Simulation summary

At the PBEsol level, Hg2Cu4Ge2Te7S [P1] shows a ΔE_f of -0.08 eV per atom.